{"formula": "RuCrO4 (ruthenium chromium oxide)", "sg": "Cmmm, no. 65", "case": "(100) face, 12.6 Å film", "xc": "DFT (r2SCAN)", "remark": "doubtful", "average nearest-neighbor distance ⟨d_NN⟩ [Å]": 1.886, "film thickness (nucleus to nucleus) [Å]": 12.08, "shortest interatomic distance [Å]": 1.812}
{"formula": "ZrAuZn2 intermetallic", "sg": "Fm-3m, no. 225", "case": "(110) face, 4.5 Å film", "xc": "DFT (r2SCAN)", "average nearest-neighbor distance ⟨d_NN⟩ [Å]": 2.787, "film thickness (nucleus to nucleus) [Å]": 3.254, "shortest interatomic distance [Å]": 2.776}
{"formula": "ordered Hf0.2Ti0.8C", "sg": "I4/mmm, no. 139", "case": "(110) face, 4.4 Å film", "xc": "DFT (r2SCAN)", "average nearest-neighbor distance ⟨d_NN⟩ [Å]": 2.089, "film thickness (nucleus to nucleus) [Å]": 2.257, "shortest interatomic distance [Å]": 2.051}
{"formula": "Ta2C (tantalum carbide)", "sg": "P-31m, no. 162", "case": "(10-10) face, 17.1 Å film", "xc": "DFT (r2SCAN)", "average nearest-neighbor distance ⟨d_NN⟩ [Å]": 2.147, "film thickness (nucleus to nucleus) [Å]": 15.41, "shortest interatomic distance [Å]": 2.064}
{"formula": "Au5BiS4 (gold bismuth sulfide)", "sg": "P-1, no. 2", "case": "(100) face, 8.1 Å film", "xc": "DFT (r2SCAN)", "average nearest-neighbor distance ⟨d_NN⟩ [Å]": 2.331, "film thickness (nucleus to nucleus) [Å]": 9.002, "shortest interatomic distance [Å]": 2.282}
{"formula": "Mn3Ir intermetallic", "sg": "Pm-3m, no. 221", "case": "(111) face, 8.2 Å film", "xc": "DFT-PBEsol", "remark": "doubtful", "average nearest-neighbor distance ⟨d_NN⟩ [Å]": 2.379, "film thickness (nucleus to nucleus) [Å]": 6.162, "shortest interatomic distance [Å]": 2.346}
{"formula": "HgZn2S2Se", "sg": "P3m1", "case": "(11-20) surface, 7.9 Å film", "xc": "hybrid DFT (HSE06)", "average nearest-neighbor distance ⟨d_NN⟩ [Å]": 2.351, "film thickness (nucleus to nucleus) [Å]": 6.696, "shortest interatomic distance [Å]": 2.287}
{"formula": "BaPt2InSn intermetallic", "sg": "P21/m, no. 11", "case": "(010) face, 4.7 Å film", "xc": "DFT (r2SCAN)", "average nearest-neighbor distance ⟨d_NN⟩ [Å]": 2.738, "film thickness (nucleus to nucleus) [Å]": 2.907, "shortest interatomic distance [Å]": 2.657}
{"formula": "Au3Ge2 (gold germanide)", "sg": "P-1, no. 2", "case": "(100) face, 9.8 Å film", "xc": "DFT-PBEsol", "average nearest-neighbor distance ⟨d_NN⟩ [Å]": 2.600, "film thickness (nucleus to nucleus) [Å]": 8.384, "shortest interatomic distance [Å]": 2.564}
{"formula": "YCo4Sn6 intermetallic", "sg": "I-42m, no. 121", "case": "(001) face, 13.9 Å film", "xc": "DFT (r2SCAN)", "average nearest-neighbor distance ⟨d_NN⟩ [Å]": 2.568, "film thickness (nucleus to nucleus) [Å]": 13.57, "shortest interatomic distance [Å]": 2.443}
{"formula": "BaAu2SnS4 (barium gold tin sulfide)", "sg": "I222, no. 23", "case": "(010) face, 11.5 Å film", "xc": "hybrid DFT (HSE06)", "average nearest-neighbor distance ⟨d_NN⟩ [Å]": 2.447, "film thickness (nucleus to nucleus) [Å]": 10.83, "shortest interatomic distance [Å]": 2.317}
{"formula": "BaIrRhP2 (barium iridium rhodium phosphide)", "sg": "I-4m2, no. 119", "case": "(100) face, 3.9 Å film", "xc": "DFT (r2SCAN)", "average nearest-neighbor distance ⟨d_NN⟩ [Å]": 2.442, "film thickness (nucleus to nucleus) [Å]": 3.860, "shortest interatomic distance [Å]": 2.224}
{"formula": "rutile MoO2", "sg": "P42/mnm, no. 136", "case": "(110) face, 10.4 Å film", "xc": "DFT (r2SCAN)", "average nearest-neighbor distance ⟨d_NN⟩ [Å]": 1.939, "film thickness (nucleus to nucleus) [Å]": 9.906, "shortest interatomic distance [Å]": 1.826}
{"formula": "PtCu2 intermetallic", "sg": "P-3m1, no. 164", "case": "(10-10) face, 4.6 Å film", "xc": "DFT (r2SCAN)", "average nearest-neighbor distance ⟨d_NN⟩ [Å]": 2.487, "film thickness (nucleus to nucleus) [Å]": 4.403, "shortest interatomic distance [Å]": 2.442}
{"formula": "SrTe (strontium telluride)", "sg": "P63/mmc, no. 194", "case": "(10-10) face, 11.9 Å film", "xc": "hybrid DFT (HSE06)", "average nearest-neighbor distance ⟨d_NN⟩ [Å]": 3.287, "film thickness (nucleus to nucleus) [Å]": 10.38, "shortest interatomic distance [Å]": 3.241}
{"formula": "CaHfIr intermetallic", "sg": "P4/nmm, no. 129", "case": "(100) face, 6.7 Å film", "xc": "DFT (r2SCAN)", "average nearest-neighbor distance ⟨d_NN⟩ [Å]": 2.759, "film thickness (nucleus to nucleus) [Å]": 4.476, "shortest interatomic distance [Å]": 2.490}
{"formula": "S2Se2TiZr", "sg": "P2/m, no. 10", "case": "2D sheet, 1 layer", "xc": "r²SCAN+D3(BJ)", "average nearest-neighbor distance ⟨d_NN⟩ [Å]": 2.511, "geometric thickness (center to center of the outermost atoms) [Å]": 3.224, "a-axis lattice constant [Å]": 3.604, "unit-cell parameter b [Å]": 6.250}
{"formula": "CaSnO3 (calcium tin oxide)", "sg": "Pnma, no. 62", "case": "(100) face, 5.7 Å film", "xc": "hybrid DFT (HSE06)", "average nearest-neighbor distance ⟨d_NN⟩ [Å]": 2.047, "film thickness (nucleus to nucleus) [Å]": 4.801, "shortest interatomic distance [Å]": 1.940}
{"formula": "Ba3Pd2Cu2", "sg": "C2/m", "case": "(010) surface, 6.6 Å film", "xc": "DFT (r2SCAN)", "average nearest-neighbor distance ⟨d_NN⟩ [Å]": 2.796, "film thickness (nucleus to nucleus) [Å]": 4.716, "shortest interatomic distance [Å]": 2.438}
{"formula": "NaAuC2 (sodium gold carbide)", "sg": "P4/mmm, no. 123", "case": "(110) face, 7.9 Å film", "xc": "hybrid DFT (HSE06)", "average nearest-neighbor distance ⟨d_NN⟩ [Å]": 1.790, "film thickness (nucleus to nucleus) [Å]": 5.469, "shortest interatomic distance [Å]": 1.234}
{"formula": "LaO2 (lanthanum oxide)", "sg": "P-1, no. 2", "case": "(100) face, 8.8 Å film", "xc": "DFT (r2SCAN)", "average nearest-neighbor distance ⟨d_NN⟩ [Å]": 2.060, "film thickness (nucleus to nucleus) [Å]": 9.110, "shortest interatomic distance [Å]": 1.415}
{"formula": "Na2ZrTeO6", "sg": "R-3", "case": "(11-20) surface, 5.5 Å film", "xc": "hybrid DFT (HSE06)", "average nearest-neighbor distance ⟨d_NN⟩ [Å]": 1.951, "film thickness (nucleus to nucleus) [Å]": 4.852}
{"formula": "Cd4FeOSe4", "sg": "I-4, no. 82", "case": "(100) face, 13.6 Å film", "xc": "DFT (r2SCAN)", "average nearest-neighbor distance ⟨d_NN⟩ [Å]": 2.322, "film thickness (nucleus to nucleus) [Å]": 13.31, "shortest interatomic distance [Å]": 2.059}
{"formula": "Ir2RhAl8", "sg": "Immm", "case": "(001) surface, 5.7 Å film", "xc": "DFT (r2SCAN)", "average nearest-neighbor distance ⟨d_NN⟩ [Å]": 2.504, "film thickness (nucleus to nucleus) [Å]": 4.019, "shortest interatomic distance [Å]": 2.443}